Relaxed structures from a DFT study of these cases:
- an O vacancy with added H near the interface of monoclinic HfO2(001) on amorphous SiO2
- an O vacancy near the interface of monoclinic HfO2(001) on amorphous SiO2

They can include metastable forms and reference structures, such as a clean host or a free molecule. Learned potentials proposed many of the starting structures, and made any amorphous part.

A periodic cell (Hf50O177Si39), relaxed in r2SCAN:
266
Lattice="11.4649 0 0 0.1224 11.5557 0 0 0 26.6217" pbc="T T T"
O 10.487 1.842 0.105
O 0.528 4.088 0.051
O 2.876 8.65 0.091
O 7.931 8.845 0.111
O 3.444 11.328 0.089
O 1.165 6.741 0.199
O 6.149 4.171 0.302
O 2.773 2.304 0.51
O 9.637 5.305 0.524
O 0.583 9.318 0.512
O 7.446 0.258 0.62
O 5.453 7.022 0.748
Hf 5.672 11.411 0.689
Hf 3.543 6.788 0.951
Hf 9.99 9.022 0.976
Hf 0.775 2.237 1.222
Hf 7.757 4.495 1.242
Hf 9.118 0.79 1.402
Hf 4.722 3.199 1.384
Hf 0.128 5.59 1.581
Hf 2.402 10.103 1.551
Hf 6.818 7.993 1.677
O 1.188 0.319 1.777
O 8.304 2.689 1.807
O 3.609 4.906 1.753
O 5.853 9.735 1.892
O 10.626 7.359 2.001
O 5.467 1.451 2.359
O 10.126 10.693 2.399
O 0.908 3.777 2.543
O 7.743 6.169 2.461
O 3.286 8.358 2.567
O 10.81 1.75 2.742
O 8.61 8.673 2.724
O 6.291 4.024 2.823
O 1.673 6.277 2.82
O 3.854 10.97 2.779
O 3.537 2.856 3.227
O 10.321 5.118 3.228
O 8.134 0.559 3.284
O 1.243 9.739 3.272
O 5.878 7.58 3.492
Hf 0.208 0.006 3.657
Hf 7.138 2.296 3.687
Hf 2.615 4.622 3.699
Hf 9.49 6.974 3.711
Hf 4.832 9.353 3.751
Hf 3.968 1.059 4.029
Hf 1.77 7.936 4.13
Hf 8.664 10.304 4.099
Hf 10.856 3.357 4.155
Hf 6.314 5.691 4.173
O 1.933 0.786 4.412
O 8.851 3.04 4.503
O 4.318 5.386 4.481
O 6.652 10.023 4.464
O 11.225 7.557 4.564
O 5.859 1.315 5.029
O 10.545 10.552 5.047
O 1.307 3.636 5.101
O 8.217 5.929 5.115
O 3.645 8.249 5.16
O 11.146 1.469 5.342
O 6.597 3.78 5.389
O 2.061 6.078 5.42
O 8.947 8.387 5.375
O 4.371 10.725 5.355
O 3.59 2.051 5.902
O 1.36 8.976 5.92
O 8.277 11.3 5.93
O 10.495 4.384 5.961
O 5.952 6.598 6.051
Hf 1.587 1.736 6.292
Hf 8.477 4.052 6.346
Hf 10.849 8.616 6.344
Hf 6.278 10.956 6.304
Hf 3.924 6.351 6.383
Hf 9.901 0.415 6.715
Hf 5.313 2.744 6.717
Hf 3.105 9.649 6.748
Hf 0.773 5.057 6.79
Hf 7.697 7.345 6.79
O 2.143 11.447 7.05
O 8.97 2.236 7.131
O 6.728 9.128 7.124
O 4.37 4.533 7.153
O 11.315 6.851 7.236
O 6.204 1.046 7.644
O 10.877 10.272 7.644
O 1.652 3.35 7.716
O 8.573 5.65 7.768
O 4 7.951 7.768
O 4.782 10.505 7.948
O 0.097 1.286 7.955
O 7.016 3.626 8
O 9.349 8.186 8.031
O 2.441 5.91 8.052
O 8.818 0.076 8.533
O 4.269 2.419 8.541
O 1.993 9.287 8.503
O 11.148 4.7 8.626
O 6.657 7.02 8.68
Hf 7.917 1.88 8.915
Hf 1.085 11.108 8.881
Hf 3.322 4.2 8.988
Hf 5.658 8.79 8.957
Hf 10.223 6.503 9.068
Hf 4.715 0.591 9.29
Hf 0.153 2.887 9.388
Hf 7.103 5.193 9.433
Hf 9.376 9.82 9.355
Hf 2.48 7.55 9.455
O 2.714 0.209 9.688
O 7.398 9.473 9.777
O 9.635 2.425 9.89
O 5.098 4.891 9.882
O 0.51 7.102 9.927
O 6.597 0.86 10.217
O 11.248 10.12 10.204
O 2.025 3.152 10.309
O 8.959 5.379 10.402
O 4.4 7.719 10.387
O 0.46 0.974 10.543
O 5.168 10.206 10.541
O 7.325 3.308 10.554
O 2.82 5.587 10.651
O 9.66 7.954 10.718
O 4.32 1.604 11.071
O 2.102 8.853 11.108
O 8.951 10.9 11.168
O 11.254 3.867 11.272
Hf 2.321 1.179 11.532
O 6.706 6.22 11.542
Hf 9.206 3.643 11.623
Hf 4.699 5.911 11.648
Hf 0.108 8.246 11.711
Hf 7.09 10.336 11.652
Hf 6.146 2.143 11.793
Hf 10.744 11.526 11.834
Hf 3.852 9.447 11.905
Hf 1.564 4.563 12.049
Hf 8.339 7.214 12.308
O 3.103 11.149 12.398
O 5.014 3.819 12.495
O 1.452 6.898 12.585
O 10.996 9.826 12.722
O 9.645 1.616 12.808
O 7.224 0.602 12.893
O 2.551 2.856 12.851
O 3.998 7.711 13.02
O 0.728 0.642 13.107
O 7.594 3.016 13.055
O 10.431 7.023 13.092
O 5.533 10.4 13.123
O 9.376 4.803 13.2
O 3.284 5.395 13.277
Si 4.017 3.035 13.54
O 4.791 1.526 13.61
Si 2.702 6.883 13.603
Si 8.254 1.658 13.655
O 0.51 4.799 13.674
Si 10.593 5.574 13.926
Si 5.19 11.53 14.248
O 8.03 7.162 14.264
O 1.611 9.82 14.252
Si 0.877 11.303 14.444
O 3.892 3.474 15.045
O 10.833 11.09 15.05
O 2.276 7.399 15.084
O 3.979 10.918 15.095
O 8.209 1.651 15.283
O 6.151 0.216 15.41
O 10.454 5.48 15.54
Si 1.577 8.797 15.527
O 8.921 9.261 15.574
O 1.607 0.437 15.659
Si 8.206 7.794 15.731
O 11.475 8.665 15.89
Si 10.356 9.853 15.996
Si 6.894 1.371 16.244
Si 2.932 11.095 16.296
O 5.997 2.725 16.433
O 6.741 7.911 16.377
Si 4.599 3.565 16.48
O 2.384 9.603 16.695
O 4.76 5.148 16.756
O 9.023 6.993 16.912
Si 10.256 5.958 17.063
O 3.521 2.959 17.51
O 10.302 10.398 17.5
O 3.45 0.304 17.554
O 0.132 6.691 17.605
O 4.554 7.709 17.626
O 7.204 0.782 17.718
Si 6.058 8.329 17.765
Si 4.183 6.147 17.9
O 6.284 9.915 17.879
O 2.599 6 18.081
O 10.005 4.784 18.202
Si 3.086 1.668 18.362
O 1.509 1.655 18.683
Si 7.028 11.078 18.724
Si 1.211 6.429 18.772
Si 10.079 10.603 19.074
O 4.951 5.665 19.24
O 6.642 7.687 19.151
O 8.474 10.658 19.35
O 10.717 0.4 19.511
O 1.415 7.765 19.641
O 3.989 1.723 19.684
Si 10.709 4.436 19.658
O 0.647 5.247 19.718
Si 0.385 1.496 19.847
O 11.041 2.883 19.915
O 10.778 9.385 19.891
O 5.962 11.378 19.901
Si 6.125 6.434 20.034
O 7.368 5.456 20.308
Si 0.762 8.957 20.49
O 1.82 10.195 20.458
Si 4.83 0.796 20.696
O 9.789 4.878 20.918
O 1.188 1.069 21.217
O 5.851 1.734 21.509
Si 8.321 5.032 21.544
O 5.455 6.834 21.466
O 3.68 0.031 21.584
Si 2.193 11.297 21.603
O 5.215 4.207 21.978
O 0.574 8.514 22.042
O 7.749 3.616 22.153
Si 6.248 3.021 22.375
Si 5.025 5.714 22.556
O 8.288 6.214 22.678
O 1.7 10.655 23.034
O 3.534 5.841 23.102
Si 0.747 9.36 23.409
O 5.995 5.841 23.845
O 6.059 2.491 23.904
O 10.765 9.814 23.948
Si 7.387 6.615 23.985
O 10.119 0.703 24.329
O 7.103 8.177 24.254
O 11.229 2.987 24.415
O 1.703 4.68 24.357
O 8.268 10.419 24.501
O 3.527 1.439 24.585
Si 3.212 5.183 24.558
O 1.339 8.427 24.591
O 10.706 5.506 24.753
Si 9.798 10.768 24.802
Si 4.805 2.439 24.901
O 4.136 3.899 24.934
Si 0.326 4.362 25.062
Si 11.085 1.614 25.205
O 8.139 6.03 25.301
Si 7.262 9.42 25.298
O 1.12 1.069 25.667
O 3.44 6.231 25.708
O 5.929 10.203 25.721
Si 9.68 6.221 25.773
Si 2.755 1.098 25.974
O 10.133 7.731 26
Si 1.376 8.226 26.19
O 5.213 1.837 26.37
O 9.968 10.769 26.421

A periodic cell (Hf50O177Si39), relaxed in r2SCAN:
266
Lattice="11.4649 0 0 0.1224 11.5557 0 0 0 26.6217" pbc="T T T"
O 10.484 1.842 0.116
O 0.534 4.087 0.06
O 2.878 8.655 0.087
O 7.933 8.835 0.12
O 3.446 11.328 0.107
O 1.188 6.736 0.217
O 6.144 4.172 0.321
O 2.773 2.304 0.522
O 9.626 5.3 0.528
O 0.582 9.308 0.521
O 7.448 0.263 0.62
O 5.467 7.029 0.74
Hf 5.677 11.406 0.679
Hf 3.558 6.788 0.919
Hf 9.988 9.017 0.984
Hf 0.772 2.236 1.233
Hf 7.752 4.497 1.261
Hf 9.116 0.791 1.413
Hf 4.712 3.199 1.393
Hf 0.123 5.589 1.59
Hf 2.395 10.098 1.562
Hf 6.814 8.002 1.693
O 1.181 0.316 1.79
O 8.3 2.692 1.83
O 3.6 4.92 1.756
O 5.844 9.743 1.903
O 10.622 7.358 2.017
O 5.456 1.452 2.372
O 10.118 10.694 2.412
O 7.734 6.174 2.477
O 0.897 3.778 2.55
O 3.273 8.35 2.573
O 8.604 8.675 2.743
O 10.803 1.749 2.756
O 6.284 4.025 2.843
O 3.834 10.965 2.804
O 1.639 6.271 2.858
O 3.526 2.862 3.232
O 10.301 5.115 3.233
O 8.12 0.558 3.291
O 1.23 9.738 3.286
O 5.867 7.585 3.502
Hf 0.197 0.005 3.672
Hf 7.13 2.297 3.702
Hf 2.609 4.63 3.709
Hf 9.485 6.975 3.729
Hf 4.82 9.357 3.765
Hf 3.956 1.064 4.036
Hf 1.758 7.939 4.147
Hf 8.652 10.31 4.117
Hf 10.847 3.361 4.163
Hf 6.306 5.697 4.188
O 1.919 0.794 4.424
O 8.842 3.026 4.535
O 4.308 5.398 4.495
O 6.638 10.032 4.483
O 11.213 7.559 4.595
O 5.848 1.323 5.054
O 1.293 3.65 5.103
O 8.207 5.94 5.132
O 10.529 10.563 5.067
O 3.632 8.261 5.177
O 11.133 1.481 5.365
O 6.59 3.792 5.41
O 2.056 6.092 5.449
O 8.938 8.399 5.402
O 4.357 10.734 5.373
O 3.576 2.062 5.903
O 1.349 8.99 5.943
O 8.257 11.329 5.939
O 10.482 4.404 5.962
O 5.943 6.612 6.068
Hf 1.577 1.745 6.301
Hf 6.26 10.979 6.319
Hf 8.47 4.051 6.368
Hf 3.918 6.367 6.403
Hf 10.839 8.633 6.37
Hf 9.874 0.437 6.741
Hf 5.294 2.759 6.728
Hf 0.758 5.069 6.796
Hf 7.688 7.356 6.81
Hf 3.094 9.664 6.769
O 6.716 9.148 7.129
O 2.127 11.459 7.074
O 8.96 2.257 7.197
O 4.343 4.542 7.154
O 11.325 6.878 7.277
O 6.187 1.062 7.701
O 1.625 3.362 7.706
O 10.853 10.295 7.673
O 8.563 5.657 7.783
O 3.989 7.967 7.792
O 0.072 1.29 7.979
O 6.995 3.628 8.022
O 4.766 10.539 7.963
O 2.432 5.918 8.094
O 9.345 8.195 8.072
O 8.775 0.09 8.547
O 4.235 2.441 8.526
O 1.988 9.304 8.548
O 11.108 4.705 8.611
O 6.657 7.048 8.698
Hf 1.085 11.135 8.916
Hf 7.847 1.883 8.978
Hf 3.303 4.21 9.004
Hf 5.672 8.835 8.959
Hf 10.225 6.516 9.094
Hf 4.678 0.63 9.329
Hf 0.085 2.892 9.369
Hf 7.114 5.2 9.43
Hf 9.379 9.859 9.378
Hf 2.483 7.565 9.484
O 2.687 0.281 9.71
O 5.093 4.952 9.841
O 7.396 9.518 9.779
O 9.573 2.419 9.935
O 0.533 7.035 10
O 11.268 10.129 10.232
O 1.919 3.237 10.281
O 6.522 0.865 10.36
O 8.951 5.393 10.414
O 4.437 7.763 10.407
O 5.128 10.243 10.545
O 0.45 1.02 10.586
O 7.27 3.328 10.598
O 2.855 5.608 10.721
O 9.704 7.92 10.78
O 4.231 1.787 11.026
O 8.984 10.961 11.149
O 11.132 3.919 11.223
O 2.111 8.805 11.164
O 6.747 6.185 11.54
Hf 2.317 1.262 11.59
Hf 9.096 3.621 11.636
Hf 4.778 5.992 11.576
Hf 7.076 10.448 11.652
Hf 0.129 8.271 11.756
Hf 10.631 0.005 11.872
Hf 1.367 4.661 11.932
Hf 5.978 2.155 11.992
Hf 3.879 9.466 11.95
O 3.053 11.152 12.325
Hf 8.479 7.062 12.385
O 7.6 8.766 12.467
O 4.968 3.998 12.56
O 1.457 6.833 12.635
O 11.008 9.848 12.74
O 9.648 1.687 12.83
O 2.457 3.064 12.791
O 7.28 0.582 12.923
O 3.99 7.604 13.006
O 7.572 3.024 13.115
O 9.215 5.019 13.137
O 5.491 10.321 13.133
O 0.738 0.684 13.164
O 10.488 7.07 13.212
O 4.873 1.365 13.517
Si 3.705 3.756 13.57
O 0.364 4.728 13.618
O 3.188 5.331 13.58
Si 8.256 1.657 13.691
Si 2.682 6.885 13.674
Si 10.52 5.569 13.976
O 1.612 9.839 14.286
Si 5.21 11.489 14.255
Si 0.883 11.329 14.496
O 3.883 3.248 15.04
O 2.281 7.437 15.127
O 3.983 10.884 15.103
O 10.837 11.096 15.077
O 8.214 1.622 15.313
O 6.182 0.118 15.431
O 8.94 9.202 15.427
Si 8.291 7.643 15.486
O 10.411 5.342 15.57
Si 1.571 8.833 15.577
O 1.625 0.443 15.708
O 11.481 8.675 15.934
Si 10.309 9.823 15.967
O 6.816 7.818 16.216
Si 6.897 1.289 16.261
Si 2.964 11.096 16.317
O 5.994 2.644 16.454
Si 4.599 3.474 16.464
O 4.721 5.08 16.623
O 2.394 9.617 16.741
O 9.088 7.018 16.876
Si 10.251 5.931 17.077
O 3.528 2.948 17.54
O 4.654 7.624 17.535
O 10.175 10.352 17.476
O 3.507 0.298 17.566
O 0.193 6.594 17.551
Si 6.186 8.212 17.637
O 7.217 0.711 17.735
Si 4.238 6.081 17.82
O 6.39 9.797 17.847
O 2.66 5.981 18.083
O 9.992 4.779 18.241
Si 3.112 1.646 18.386
O 1.532 1.614 18.687
Si 1.248 6.368 18.749
Si 7.042 10.989 18.721
O 6.745 7.539 19.03
O 5.051 5.532 19.109
Si 10.061 10.557 19.059
O 8.473 10.627 19.417
O 10.736 0.346 19.462
O 1.404 7.704 19.633
O 4.01 1.703 19.71
Si 10.731 4.394 19.665
O 0.686 5.18 19.694
Si 0.391 1.444 19.83
O 11.044 2.832 19.899
Si 6.19 6.322 19.936
O 10.79 9.341 19.856
O 5.926 11.291 19.858
O 7.417 5.352 20.293
Si 0.762 8.907 20.474
O 1.834 10.135 20.452
Si 4.849 0.735 20.688
O 9.84 4.824 20.955
O 1.183 1.01 21.204
O 5.462 6.736 21.346
O 5.899 1.65 21.503
Si 8.358 4.973 21.55
Si 2.201 11.246 21.59
O 3.81 11.541 21.578
O 5.235 4.133 21.956
O 0.556 8.485 22.035
O 7.774 3.565 22.175
Si 6.272 2.953 22.363
Si 5.044 5.659 22.483
O 8.309 6.183 22.658
O 1.709 10.614 23.026
O 3.558 5.795 23.055
Si 0.743 9.331 23.4
O 6.005 5.837 23.778
O 6.058 2.441 23.897
Si 7.4 6.597 23.954
O 10.77 9.805 23.951
O 7.12 8.158 24.249
O 10.124 0.698 24.341
O 11.244 2.983 24.425
O 1.721 4.68 24.364
Si 3.238 5.177 24.528
O 8.275 10.407 24.509
O 3.52 1.433 24.598
O 1.327 8.402 24.593
O 10.721 5.503 24.765
Si 9.805 10.759 24.808
Si 4.808 2.425 24.898
O 4.158 3.894 24.924
Si 0.344 4.36 25.069
Si 11.087 1.611 25.216
O 8.144 6.01 25.277
Si 7.27 9.4 25.297
O 1.119 1.064 25.688
O 3.467 6.238 25.672
O 5.937 10.186 25.724
Si 9.676 6.208 25.772
Si 2.754 1.095 25.989
O 10.132 7.717 26.015
Si 1.376 8.22 26.193
O 5.212 1.835 26.377
O 9.972 10.761 26.429

A periodic cell (Hf50O177Si39, charge -2), relaxed in r2SCAN:
266
Lattice="11.4649 0 0 0.1224 11.5557 0 0 0 26.6217" pbc="T T T"
O 0.527 4.064 0.045
O 10.495 1.815 0.097
O 2.876 8.629 0.08
O 7.931 8.821 0.099
O 3.453 11.303 0.085
O 1.17 6.714 0.183
O 6.162 4.152 0.286
O 2.768 2.28 0.491
O 9.635 5.284 0.507
O 0.581 9.293 0.499
O 7.452 0.242 0.597
O 5.448 7.016 0.73
Hf 5.677 11.393 0.701
Hf 3.543 6.768 0.949
Hf 9.989 9 0.978
Hf 0.776 2.21 1.228
Hf 7.762 4.474 1.242
Hf 9.116 0.77 1.406
Hf 4.734 3.179 1.385
Hf 0.133 5.566 1.585
Hf 2.403 10.075 1.561
O 3.616 4.884 1.728
Hf 6.814 7.974 1.681
O 1.194 0.294 1.766
O 8.319 2.672 1.802
O 5.858 9.722 1.885
O 10.638 7.342 1.992
O 5.469 1.419 2.342
O 7.737 6.152 2.44
O 10.127 10.669 2.384
O 0.911 3.754 2.529
O 3.287 8.329 2.563
O 10.814 1.721 2.735
O 8.613 8.65 2.704
O 6.293 3.992 2.807
O 1.676 6.25 2.816
O 3.855 10.941 2.775
O 3.544 2.835 3.204
O 10.31 5.09 3.194
O 8.13 0.539 3.263
O 1.237 9.71 3.263
O 5.877 7.565 3.479
Hf 7.151 2.283 3.7
Hf 2.622 4.601 3.706
Hf 9.495 6.957 3.713
Hf 0.333 11.542 3.669
Hf 4.834 9.338 3.767
Hf 3.97 1.039 4.033
Hf 8.665 10.287 4.108
Hf 10.867 3.342 4.161
Hf 6.314 5.67 4.176
Hf 1.775 7.912 4.155
O 1.937 0.759 4.394
O 8.865 2.996 4.512
O 4.32 5.369 4.461
O 6.653 10.01 4.453
O 11.233 7.502 4.585
O 5.868 1.307 5.025
O 10.548 10.542 5.04
O 1.318 3.625 5.071
O 8.219 5.925 5.079
O 3.652 8.236 5.17
O 11.161 1.462 5.342
O 8.958 8.387 5.334
O 6.614 3.774 5.365
O 2.079 6.071 5.424
O 4.377 10.71 5.355
O 3.592 2.036 5.864
O 10.505 4.415 5.909
O 1.363 8.972 5.913
O 8.272 11.316 5.899
O 5.95 6.583 6.025
Hf 1.6 1.713 6.299
Hf 6.273 10.95 6.316
Hf 8.489 4.033 6.363
Hf 3.935 6.338 6.409
Hf 10.848 8.604 6.363
Hf 9.889 0.412 6.747
Hf 5.321 2.732 6.724
Hf 0.783 5.038 6.803
Hf 7.704 7.345 6.78
Hf 3.106 9.611 6.796
O 4.371 4.512 7.117
O 6.722 9.136 7.096
O 2.172 11.428 7.054
O 9.028 2.255 7.181
O 11.417 6.895 7.322
O 10.878 10.255 7.643
O 6.196 1.017 7.675
O 1.624 3.318 7.653
O 8.604 5.658 7.701
O 4.017 7.917 7.798
O 0.101 1.239 7.964
O 7.014 3.562 7.953
O 9.339 8.182 7.957
O 4.771 10.501 7.954
O 2.461 5.871 8.085
O 8.78 0.071 8.491
O 4.225 2.39 8.471
O 11.098 4.657 8.532
O 1.994 9.242 8.539
O 6.666 7.04 8.616
Hf 1.142 11.113 8.914
Hf 7.87 1.862 8.967
Hf 3.377 4.199 9.028
Hf 5.688 8.815 8.973
Hf 10.252 6.498 9.079
Hf 4.692 0.602 9.326
Hf 0.089 2.876 9.347
Hf 7.119 5.213 9.399
Hf 9.425 9.813 9.356
Hf 2.509 7.462 9.578
O 2.709 0.261 9.728
O 5.149 4.819 9.787
O 7.424 9.499 9.753
O 9.589 2.369 9.935
O 1.911 3.319 10.227
O 0.612 6.663 10.193
O 11.277 10.276 10.199
O 6.517 0.871 10.34
O 8.98 5.354 10.309
O 4.46 7.789 10.449
O 9.943 8.033 10.483
O 5.155 10.253 10.533
O 0.506 1.096 10.598
O 7.3 3.294 10.554
O 2.994 5.636 10.73
O 4.222 1.823 10.982
O 2.039 8.803 11.114
O 8.99 11.007 11.084
O 11.107 3.93 11.158
Hf 2.327 1.342 11.613
Hf 9.087 3.684 11.587
Hf 5.085 5.995 11.571
Hf 7.108 10.443 11.626
Hf 10.628 0.067 11.819
Hf 1.31 4.849 11.768
Hf 11.519 8.257 11.795
Hf 3.814 9.495 11.929
Hf 5.959 2.189 11.969
O 3.029 11.205 12.341
O 7.785 8.81 12.442
O 4.934 3.999 12.517
O 2.422 3.198 12.72
O 1.434 6.887 12.671
O 11 9.904 12.7
O 9.646 1.73 12.819
O 7.294 0.591 12.898
Hf 8.039 6.963 12.924
O 7.549 3.053 13.091
O 6.201 6.453 13.124
O 5.514 10.308 13.099
O 0.71 0.721 13.177
O 9.178 5.049 13.17
O 3.817 7.914 13.181
O 10.408 7.139 13.278
O 4.886 1.345 13.479
Si 3.652 3.893 13.523
O 0.346 4.775 13.514
Si 8.245 1.689 13.65
O 3.197 5.439 13.722
Si 2.653 6.965 13.727
Si 10.532 5.614 13.936
Si 5.212 11.471 14.207
O 1.535 9.844 14.319
Si 0.833 11.345 14.486
O 3.869 3.257 14.96
O 3.967 10.905 15.068
O 10.781 11.131 15.076
O 2.135 7.415 15.202
O 8.177 1.652 15.283
O 6.17 0.093 15.41
O 10.436 5.368 15.55
Si 1.518 8.847 15.614
O 1.587 0.441 15.712
Si 8.294 7.684 15.667
O 8.889 9.257 15.654
Si 10.293 9.915 16.047
O 11.438 8.754 16.057
Si 6.864 1.29 16.214
Si 2.949 11.098 16.279
O 5.932 2.62 16.439
Si 4.54 3.461 16.397
O 6.815 7.778 16.368
O 4.687 5.059 16.637
O 2.4 9.626 16.742
O 9.12 6.993 16.979
Si 10.3 5.909 17.067
O 3.491 0.291 17.544
O 3.454 2.93 17.473
O 0.239 6.573 17.543
O 10.233 10.547 17.527
O 4.612 7.619 17.597
O 7.207 0.723 17.701
Si 6.124 8.239 17.724
Si 4.237 6.055 17.837
O 6.329 9.829 17.867
O 10.05 4.756 18.241
O 2.675 5.939 18.17
Si 3.081 1.637 18.347
O 1.508 1.573 18.706
Si 7.023 11.024 18.701
Si 1.262 6.397 18.768
O 5.086 5.522 19.113
O 6.683 7.622 19.14
Si 10.048 10.633 19.108
O 8.447 10.651 19.414
O 10.686 0.408 19.621
O 1.413 7.774 19.591
O 3.987 1.725 19.673
Si 10.751 4.43 19.692
O 0.67 5.27 19.768
O 5.92 11.332 19.849
Si 0.401 1.472 19.887
O 10.779 9.387 19.864
O 11.109 2.886 19.956
Si 6.166 6.346 19.976
O 7.412 5.394 20.314
O 1.822 10.192 20.448
Si 0.763 8.954 20.457
Si 4.835 0.776 20.66
O 9.824 4.84 20.963
O 1.212 1.057 21.256
O 5.421 6.742 21.377
O 5.888 1.691 21.47
O 3.698 0.015 21.572
Si 8.348 4.995 21.563
Si 2.213 11.275 21.605
O 5.214 4.143 21.964
O 0.581 8.499 22.012
O 7.759 3.587 22.179
Si 6.259 2.97 22.362
Si 5.02 5.66 22.512
O 8.302 6.2 22.673
O 1.731 10.613 23.03
O 3.537 5.801 23.077
Si 0.757 9.329 23.391
O 5.999 5.823 23.791
O 6.051 2.431 23.883
O 10.776 9.8 23.918
Si 7.386 6.599 23.971
O 7.091 8.156 24.245
O 10.12 0.681 24.321
O 11.243 2.958 24.41
O 1.706 4.663 24.352
Si 3.218 5.162 24.546
O 8.278 10.383 24.482
O 3.523 1.41 24.579
O 1.335 8.393 24.577
O 10.702 5.475 24.74
Si 9.805 10.74 24.79
Si 4.802 2.408 24.892
O 4.147 3.874 24.899
Si 0.329 4.337 25.061
Si 11.092 1.583 25.201
O 8.137 6.009 25.282
Si 7.262 9.401 25.295
O 1.123 1.02 25.644
O 3.454 6.212 25.689
O 5.934 10.192 25.708
Si 9.68 6.198 25.762
Si 2.753 1.066 25.972
O 10.132 7.709 25.983
Si 1.377 8.202 26.182
O 5.214 1.821 26.361
O 9.976 10.737 26.403
